| compound | symmetry | case | theory | result |
|---|---|---|---|---|
| rhombohedral ordered In₀.₅Ga₀.₅Se | R3m | 2D sheet, 1 ML | PBE+D3(BJ) | ⟨dNN⟩ 2.574 Å; thickness d from the bottommost to the topmost atom 5.134 Å; unit-cell parameter a 3.891 Å |
| tetragonal Au₄Ti | I4/m | (110) facet, d_slab = 4.5 Å | LDA | calculated band-gap energy 0.00 eV |